With rev-vdW-DF2, we obtain for SiHCl3(ads) on CoSi2(111) with Si termination and a precoverage of 16.1 Si/nm² (slab cell with a surface area of 1.12 nm²) a d_Cl–Si of the adsorbed species of 2.05 Å and a d_Si–H of the adsorbed species of 1.48 Å.
Calculations on adsorbed SiH2Cl2 on Si-terminated TaSi2(10-12) carrying 7.9 pre-adsorbed Br per nm² (slab cell with a surface area of 1.53 nm²) with rev-vdW-DF2 (remark: the surface itself rearranges; an adsorbed state may be short-lived; it may split as it lands; the layer has a lower arrangement that the search missed; may include a further rebuilding of the surface) yield a d_Cl–Si of the adsorbed species of 2.06 Å and a d_Si–H of the adsorbed species of 1.48 Å.